crystal & space group & system & theory & result \\
\hline
Mg$_3$HgSe$_4$ & Pmn2$_1$ & Bi substitutional on Hg, 1 out of 4 & r2SCAN+D3(BJ)-ATM & substitution energy E$_{sub}$ 1.31 eV \\
CaBi$_2$O$_4$ & Fdd2 & (010) surface plane, slab thickness = 6.0 Å & SOGGA & CBM depth below vacuum 2.79 eV \\